formula & space group & case & theory & remark & result \\
\hline
ScTe & P63/mmc & Cu substituting for Sc, 1 in 16 & r2SCAN+SOC & - & electronic DOS in a window of about ±0.4 eV centered on the Fermi energy 0.602 states/eV per atom \\
V3CoNi2 & P4/mmm & (110) surface, 7.1 Å film & r²SCAN & - & mean nearest-neighbour (NN) spacing 2.411 Å; z_max − z_min of the slab's atomic positions 5.391 Å; shortest interatomic distance 2.356 Å \\
Ta2Nb3C2N3 & P3m1, #156 & neutral interstitial C (C_i), supercell size: 40 atoms, reference: pure elements & HSE06 & doubtful: it includes the strain energy of another functional's geometry & ΔE_f 0.26 eV \\
ZrTi2Co6P6 & Fmmm, #69 & - & r²SCAN & - & volume per atom 12.2 Å³/atom \\